First-principles data

## amorphous In-Ga-Zn oxide (In:Ga:Zn = 2:1:3), In atom (neighbours O at 2.06, 2.09, 2.12, 2.19 and 2.44 Å; nearest metal Ga at 3.40 Å; 2.34 Å from the defect) at an O vacancy (charge +2; the missing O was bonded to 2 In and 2 Zn; nearest metals In at 2.3 Å, In at 2.6 Å, Zn at 2.7 Å, Zn at 3.0 Å and Zn at 3.1 Å)
DFT-r2SCAN results
remark: not checked against measurements; a learned potential made the glass; without the cell's charged background, about 0.2 eV higher per unit of positive charge; with the core hole its sign may differ
initial-state ΔBE(In 1s) vs. the In mean in the defect-free film: 0.38 eV
In 1s binding energy shift without final-state effects, relative to the same atom in the absence of the defect: 0.69 eV

## amorphous In-Ga-Zn oxide (In:Ga:Zn = 1:4:1), Ga atom (bonded to 4 O; 2.98 Å from the defect) at interstitial H (charge -1; as H on metal; nearest metals In at 1.9 Å, In at 2.1 Å, Ga at 2.8 Å, In at 3.0 Å and Ga at 3.0 Å)
HSE06 on r2SCAN geometries results
remark: such values missed their lab check; a learned potential made the glass; usually not the lowest form at this charge
⁷¹Ga C_Q: 14.6 MHz